1. a free-standing (111) film of 5 cation layers cut from polar orthorhombic (Pca21) ZrO2, polar axis c, with 4 × (O replaced by 2 F) on each face per 46 Å² cell: r²SCAN+rVV10 (remark: not checked against measurements) relative change in interlayer spacing from the bulk value for cation layers 1 and 2 (layer 1 at the positive face of the polarisation) 3.8 %, relative change in interlayer spacing from the bulk value for cation layers 2 and 3 (layer 1 at the positive face of the polarisation) 0.6 %, relative change in interlayer spacing from the bulk value for cation layers 3 and 4 (layer 1 at the positive face of the polarisation) 0.7 %, relative change in interlayer spacing from the bulk value for cation layers 4 and 5 (layer 1 at the positive face of the polarisation) 9.5 %
2. unsupported 6-cation-layer (100) slab cleaved from ferroelectric o-Hf0.5Zr0.5O2 (Pca21), polar axis along c, alternating Hf and Zr planes, 1 NH3 adsorbed per 26 Å² surface cell on each side: r²SCAN+rVV10 (remark: not checked against measurements) relative change in interlayer spacing from the bulk value for cation layers 1 and 2 (layer 1 at the positive face of the polarisation) 0.2 %, relative change in interlayer spacing from the bulk value for cation layers 2 and 3 (layer 1 at the positive face of the polarisation) 0.4 %, relative change in interlayer spacing from the bulk value for cation layers 3 and 4 (layer 1 at the positive face of the polarisation) 0.3 %, relative change in interlayer spacing from the bulk value for cation layers 4 and 5 (layer 1 at the positive face of the polarisation) 0.5 %, relative change in interlayer spacing from the bulk value for cation layers 5 and 6 (layer 1 at the positive face of the polarisation) 0.1 %
3. a free-standing (011) film of 8 cation layers cut from polar orthorhombic (Pca21) HfO2, polar axis c, with 1 × (O²⁻ added on the positive face and O²⁻ taken off on the negative face) per 37 Å² cell: r²SCAN+rVV10 (remark: not checked against measurements; it may have no barrier to the lower form; only metastable) relative change in interlayer spacing from the bulk value for cation layers 1 and 2 (layer 1 at the positive face of the polarisation) 4.7 %, relative change in interlayer spacing from the bulk value for cation layers 2 and 3 (layer 1 at the positive face of the polarisation) -5.1 %, relative change in interlayer spacing from the bulk value for cation layers 3 and 4 (layer 1 at the positive face of the polarisation) -4.7 %, relative change in interlayer spacing from the bulk value for cation layers 4 and 5 (layer 1 at the positive face of the polarisation) -4.1 %, relative change in interlayer spacing from the bulk value for cation layers 5 and 6 (layer 1 at the positive face of the polarisation) 1.0 %, relative change in interlayer spacing from the bulk value for cation layers 6 and 7 (layer 1 at the positive face of the polarisation) 0.7 %